## β-Si$_3$N$_4$(0001) with 6.0 OH/nm² and 6.0 NH/nm², dicarbonyl(cyclopentadienyl)(ethyl)ruthenium adsorbed, simulation cell cross-section 1.50 nm²
r2SCAN+rVV10 results
remark: not checked against measurements; the slab has a lower form
molecular adsorption energy (negative if bound): -0.74 eV

## Si, C–Ga defect pair ($\mathrm{C_{i}}$–$\mathrm{Ga_{Si}}$), charge 0, spin 1/2, about C2v symmetry, nucleus: Si with 4 Si at 2.34 to 2.36 Å, 5.25 Å from the atom with the most spin, mean of 4 alike
DFT-HSE06 results
net spin on the atom (in its Voronoi cell): 0.012 electrons
net s spin on the atom (in its PAW sphere): 0.001 electrons
net p spin on the atom (in its PAW sphere): 0.004 electrons

## the reaction CuO(dmap)* → Cu(dmap)* + O* on Cu(111), dmap: 1-dimethylamino-2-propoxide
RPBE//rev-vdW-DF2 results
remark: this method puts whole depositions too far uphill
reaction energy (each species adsorbed separately): 0.10 eV

## the gas-phase ion-pair formation e⁻ + Si(nPr)Cl3 → Si(nPr)Cl2⁺ + Cl⁻ + e⁻
PBE0-D3(BJ)//ωB97X-D3(BJ) results
remark: not checked against measurements
thermochemical threshold energy at 0 K: 8.21 eV

## surface reaction CH$_3$CO_ads → CH$_2$CO_ads + H_ads on Ir(111) with 7.8 × 10¹⁴ cm⁻² of preadsorbed CO, cell cross-section 1.03 nm^2
optB88-vdW//rev-vdW-DF2 results
remark: not checked against measurements; the layer rearranges into a higher form than its reference, and a lower one may exist
reaction energy (each species adsorbed separately): 0.69 eV

## gas-phase dissociative electron attachment e⁻ + GaCl2(OMe) → GaCl(OMe) + Cl⁻
CCSD(T)//ωB97X-D3(BJ) results
remark: not checked against measurements
thermochemical threshold energy at 0 K: 0.73 eV

## the reactant complex of the gas-phase protolysis Cu(Me-amd) + HI → CuI + HMe-amd, singlet; HMe-amd: N,N'-dimethylacetamidine, Me-amd: N,N'-dimethylacetamidinate
ωB97X-D3(BJ) results
H-N distance (bond that the reaction forms): 2.90 Å
H-N Mayer bond order (bond that the reaction forms): 0.00

## a-InGaZnO$_4$ model prepared by cooling at 270 K/ps, Zn atom (bonded to 5 O; 2.93 Å from the defect) at interstitial H (charge +1; as a hydroxyl; nearest metals Ga at 2.5 Å, Ga at 2.6 Å, Ga at 2.7 Å, In at 2.8 Å and Zn at 2.8 Å)
HSE06 on r2SCAN geometries results
remark: such values missed their lab check; a learned potential made the glass
quadrupole coupling C_Q of ⁶⁷Zn: -13.3 MHz

## α-cristobalite SiO$_2$ cut along the (101) plane and hydroxylated to 4.9 Q³ Si–OH groups per nm², etch step (*O)3Ti(OH) + HF(g) + H2O(g) → (*O)3TiF + H2O(g) + H2O(g) (HF replacing OH, with H2O as the proton's relay; Ti in place of the reacting Si atom), supercell cross-section 1.63 nm²
HSE06-D3(BJ)//r2SCAN+rVV10 results
remark: r2SCAN+rVV10 missed its lab check on barriers; a barrierless path may exist; a higher saddle may lie on the way; the saddle covers only a later part of the step; the saddle covers only part of the step
reverse barrier (from the adsorbed products): 0.19 eV

## bare C54-TiSi2(001), MoO2Cl2 adsorbed on a full inhibitor layer of ethanol (bound by EtOH → C2H5O* + H*; 5.1 per nm²), less one molecule per cell,, 1.57 nm² cell
transition-state theory on r2SCAN+rVV10 results
remark: not checked against measurements; the slab has a lower form; with estimated vibrations
Arrhenius activation energy of molecular desorption (400 °C): 1.72 eV
log10 of the prefactor of molecular desorption in s⁻¹ (400 °C): 17.9
log10 of the rate constant of molecular desorption in s⁻¹ (250 °C): 1.3
log10 of the rate constant of molecular desorption in s⁻¹ (400 °C): 5.0
log10 of the rate constant of molecular desorption in s⁻¹ (550 °C): 7.3

## gas-phase dissociative ionization e⁻ + MoCpCl(CO)2 → MoCpCl(CO)⁺ + CO + 2 e⁻
B2GP-PLYP-D3(BJ)//ωB97X-D3(BJ) results
remark: not checked against measurements; a ground state's spin is unsure
thermochemical threshold energy at 0 K: 8.63 eV

## Ru2P (Pnma), r2SCAN structure, axes b < a < c
PBEsol + Boltzmann transport with a constant mean free path results
remark: the same calculation in r2SCAN missed its lab check
apparent carrier density from the size of the mean Hall coefficient at 295 K: 3.24 ×10²² cm⁻³
Hall mobility at 295 K per nm of mean free path: 1.00 cm²/(V s)

## otherwise H-covered Si(001)-2×1, reaction Si2H6(g) → SiH3* + SiH3* (dissociative adsorption; SiH3 goes to the Ge atom and SiH3 to the Si atom) at neighbouring atoms of two dimers in one row (bare Si and bare Ge), 2.36 nm² cell
RPBE//r2SCAN+rVV10 results
remark: r2SCAN+rVV10 missed its lab check on barriers
activation barrier (from the adsorbed state): 0.44 eV
transition-state energy (relative to the separated reactants): 0.53 eV
reverse barrier: 2.39 eV
overall barrier (largest rise from any state to a later one): 0.53 eV

## amorphous In-Ga-Zn oxide (In:Ga:Zn = 1:1:2), Zn atom (bonded to 4 O; 3.79 Å from the defect) at an O vacancy (charge 0; the missing O was bonded to 2 Ga and 1 Zn; nearest metals Ga at 1.6 Å, Ga at 1.6 Å, Zn at 2.4 Å, Zn at 3.2 Å and Zn at 3.6 Å)
DFT-r2SCAN results
remark: not checked against measurements; a learned potential made the glass; with the core hole its sign may differ
initial-state Zn 1s binding-energy shift (relative to its element's mean in the defect-free film): -0.53 eV
initial-state Zn 1s binding-energy shift (relative to the same atom without the defect): 0.07 eV

## phosphosilicate glass with one P to eight Si (modelled as Si32P4O74), reaction Si-O + H2O → Si-OH + H-O of one molecule with one Si-O bond, at one 1.65 Å bond picked for a low product, with the attacked Si bonded to 4 O, and the leaving O to 1 P and 1 Si at an angle of 130° to the bond
PBE0-D3(BJ) on r2SCAN+rVV10 geometries results
remark: not checked against measurements; the glass is a bond-switching model
energy of the molecule beside the bond before it reacts (relative to the free gas and the empty glass): -0.39 eV

## substitutional N on the O site in amorphous In-Zn-O (In:Zn = 1:3), on a fourfold-coordinated O site with Zn (1.97, 1.99, 2.06 Å) and In (2.22 Å) neighbors in the pristine host
DFT-r2SCAN results
remark: a learned potential made the glass; not checked against measurements, and a related check on crystals missed; one site in one model
transition level above valence band (+1/-1): 0.46 eV

## corundum (Al$_2$O$_3$), H–H defect pair ($\mathrm{H_{i}}$–$\mathrm{H_{i}}$), most stable geometry for each charge state
DD-r2SCAN results
remark: not checked against measurements
transition level above valence band (+2/0): 5.15 eV
pressure coefficient of the transition level's height above the valence band (+2/0): -10 meV/GPa
pressure coefficient of the transition level's depth below the conduction band (+2/0): 60 meV/GPa

## Si-O bond breaking by F⁻ in the water-solvated Si(CH$_3$)$_2$(OH)-OH cluster model of a low-dielectric-constant organosilicate, explicit solvation by 3 further H2O, 1 mol dm⁻³ etchant, by an associative mechanism
LC-ωPBE-D3(BJ)/SMD//B3LYP-D4 results
remark: this method missed its lab check
Gibbs energy barrier at 25 °C (largest rise from the reactants or any minimum reached first): 105.9 kJ/mol
log10 of the Eyring rate per bond in s⁻¹ (25 °C, 1 mol/L of etchant): -5.8

## bare TiN(100) surface, reaction Ru(EtCp)(dmpd) → Ru(dmpd)* + EtCp* (Ru(EtCp)(dmpd) = (2,4-dimethylpentadienyl)(ethylcyclopentadienyl)ruthenium) at a full inhibitor layer of butylphosphonic acid (bound by BuPO3H2 → PC4H10O3* + ½ H2; 5.6 per nm²), less one molecule per cell,, at a gas pressure of 10 Pa, in a 1.78 nm² simulation cell
transition-state theory on optB88-vdW//r2SCAN+rVV10 results
remark: not checked against measurements; a surface atom is drawn up, over an unknown barrier; from a constrained structure, not a true saddle; its electronic state is in doubt; the final products' energy is unknown; the top may be a constrained point on the way into the layer; with estimated vibrations
log10 of the net rate per site in s⁻¹, ignoring competing reactions (150 °C): -92.1
log10 of the net rate per site in s⁻¹, ignoring competing reactions (250 °C): -74.8
log10 of the net rate per site in s⁻¹, ignoring competing reactions (350 °C): -63.0

## gas-phase dissociative electron attachment e⁻ + BMeCl → BCl⁻ + CH3
B2GP-PLYP-D3(BJ)//ωB97X-D3(BJ) results
remark: not checked against measurements
thermochemical threshold energy at 0 K: 2.89 eV

## Mo(110) with 5.4 Cl per nm² on its terrace, etch step *MoOCl2 + *Cl → MoOCl3(g) (the Mo is an adatom, and takes Cl from the terrace), 1.12 nm² cell
r2SCAN+rVV10 results
remark: not checked against measurements; a structure isn't fully relaxed; the open-shell product is less sure
desorption energy of the gaseous product: 4.81 eV

## aqueous conversion of [Sn(C2H8N2)(H2O)2]²⁺ (distorted seesaw, singlet, ligand bound by 2 amine N) to [Sn(C2H9N2)(OH)(H2O)2]²⁺ (seesaw, singlet, ligand bound by 1 amine N, protonated at amine N), balanced by liquid water; ligand, in any protonation state: ethylenediamine
ωB97M-V/SMD//B3LYP-D4 with no outer waters results
remark: not checked against measurements
standard Gibbs energy change at 25 °C: 13.8 kJ/mol

## the reaction Al(C2H5)(Cp)* → Al(Cp)* + C2H5* on Al-terminated Al3Ti(110)
rev-vdW-DF2 results
remark: this method puts whole depositions too far uphill
reaction energy (each species adsorbed separately): 0.01 eV

## the gas-phase dissociative ionization e⁻ + CdBr2 → CdBr⁺ + Br + 2 e⁻
ωB97M-V//ωB97X-D3(BJ) results
remark: not checked against measurements
thermochemical threshold energy at 0 K: 11.77 eV

## Si-terminated bare CoSi$_2$(111) surface (outermost trilayer Si-Co-Si), surface Co atom (bonded to 7 Si, and to Al of the adsorbate; 0.6 Å below the adsorbate-free surface's top heavy atom) beside intact adsorbed AlMe2Cl, adsorbed at a surface density of 0.91 × 10¹⁴ per cm²
r2SCAN on r2SCAN+rVV10 geometries results
remark: at best metastable, as a reacted form is lower
Bader charge of Co (ground state): -1.50 e
Bader charge of Co (with the core hole, counting its charge): -1.15 e

## Ru(0001) (clean), gain peak (mostly the rock of CH3 bonded to N; the higher in wavenumber of 2 such) in the infrared difference spectrum (after less before, reacting groups only, field normal to the surface, 20 cm-1 line width) of the step Hf(NMe2)4 → Hf(NMe2)3* + NMe2*, supercell cross-section 1.0 nm²
r2SCAN+rVV10 results
remark: such values missed their lab check in r2SCAN+rVV10; the product may have lower forms
harmonic wavenumber: 1269 cm-1

## the gas-phase ion-pair formation e⁻ + GeMe3(dmae) → GeMe2(dmae)⁺ + CH3⁻ + e⁻, dmae: 2-dimethylaminoethoxo
r2SCAN-D4//ωB97X-D3(BJ) results
remark: not checked against measurements
thermochemical threshold energy at 0 K: 7.72 eV

## cobalt–CH$_3$CH(CH$_3$)NCHCNCH(CH$_3$)CH$_3$ fragment on the Co/Si-terminated CoSi(100) surface
optB88-vdW//rev-vdW-DF2 results
remark: the same calculation in rev-vdW-DF2 missed its lab check
formation energy (against Co(s), CH4(g), NH3(g) and H2(g)): 5.96 eV

## O at an interstitial site in amorphous In-Ga oxide (In:Ga = 2:1 at. ratio), peroxide site, bond lengths at q = 0: O(1)–Ga 1.86 Å, O(1)–In 2.17 Å, O(2)–In 2.22 and 2.52 Å
HISS results
remark: a learned potential made the glass; not checked against measurements, and a related check on crystals missed; a single hole may be bound too weakly; one site in one model; includes a lasting rearrangement of the glass; a lower form of another sort isn't counted
transition level below conduction band (0/-1): 0.87 eV
transition level below conduction band (-1/-2): 2.15 eV
transition level above valence band (0/-1): 2.43 eV
transition level above valence band (-1/-2): 1.14 eV

## amorphous In-Ga mixed oxide with a molar In-to-Ga ratio of 3:1, O atom (bonded to 3 In; 3.07 Å from the defect) at an O vacancy holding one H (charge -1; as H on metal; the missing O was bonded to 2 In and 1 Ga; nearest metals In at 2.0 Å, In at 2.0 Å, In at 3.4 Å, In at 3.4 Å and In at 3.5 Å)
HSE06 on r2SCAN geometries results
remark: such values missed their lab check; a learned potential made the glass; metals trap two of the electrons, and in HSE06 such forms are almost never as stable as charge +1
quadrupole coupling C_Q of ¹⁷O: 5.66 MHz

## C interstitial at SiO$_2$/4H-SiC interfaces on the two polar faces, 1.0 Å into the amorphous SiO2 from interface 1, the Si face, (0001), of 4H-SiC against SiO2, bonded to 1 H + 1 O + 1 Si at charge +2, bonded to 1 O + 3 Si at charge -2
DFT-HSE06 results
remark: one site in one model; one charge is only metastable; the defect moves or rebonds away from this site; this method missed its lab check; includes rebonding
mass-weighted displacement ΔQ between the charge states (0/-2): 7.5 amu^½ Å

## Ta substituting for Al at the Σ3 (112)[1-10] symmetric tilt grain boundary in CsCl-type NiAl, one solute atom per 0.80 nm²
DFT-r2SCAN results
remark: not checked against measurements
segregation energy from a substitutional site in bulk NiAl (negative if bound) (most stable site): -0.07 eV